Calculated properties

intermetallic LaPd2In (P6_3/mmc), Pb substituting for In, 1 in 8; PBE; density of states within about 0.4 eV of the Fermi level: 0.535 states/eV per atom
TaSi3C4 (P3m1); GFN1-xTB (tight binding); density of states within about 0.4 eV of the Fermi level: 0.346 states/eV per atom
V2H (I41/amd); r²SCAN; density of states within about 0.4 eV of the Fermi level: 0.655 states/eV per atom
β-molybdenum diboride (R-3m), O substituting for B (site 1 of 2), 1 in 16; PBEsol; density of states within about 0.4 eV of the Fermi level: 0.322 states/eV per atom
Ti4Cu2O (F-43m), Zn substituting for Cu (6-fold site), 1 in 8; PBEsol; density of states within about 0.4 eV of the Fermi level: 1.014 states/eV per atom
Ti4C3N (Pm-3m), neutral O interstitial, 32-atom cell; PBEsol; density of states within about 0.4 eV of the Fermi level: 0.251 states/eV per atom
Si6C5Ge (Cm), neutral Cu interstitial, 24-atom cell; vdW-DF-cx; density of states within about 0.4 eV of the Fermi level: 0.122 states/eV per atom
SnW2TaSe3S5 (P3m1), neutral Se vacancy (next to 3 Ta), 48-atom cell; r²SCAN; density of states within about 0.4 eV of the Fermi level: 0.234 states/eV per atom